bare Ru(0001), surface Ru atom (bonded to H and 9 Ru; level with the adsorbate-free surface's top heavy atom; one of 4 alike) beside reacted SiH2Cl2 (split into Cl2Si (on Ru) and 2 × H (on Ru)), coverage 0.99 per nm² by r2SCAN+rVV10 (remark: other products may be lower) -> bonded Ru–H distance 1.97 Å, shortest Ru-Ru bond distance 2.57 Å, largest bonded Ru–Ru distance 2.72 Å